MnFeIn2O6 (P31m) by r2SCAN+U → shear modulus of elasticity 68 GPa, elastic modulus 181 GPa
Ni<sub>2</sub>Pd<sub>3</sub>Au (P4mm) by r²SCAN → shear modulus of elasticity 57 GPa, elastic modulus 155 GPa
LaYO<sub>3</sub> (R-3) by r²SCAN → shear modulus of elasticity 49 GPa, elastic modulus 130 GPa
Bi<sub>3</sub>HfIr<sub>4</sub>O<sub>14</sub> (R-3m) by r²SCAN → shear modulus of elasticity 97 GPa, elastic modulus 254 GPa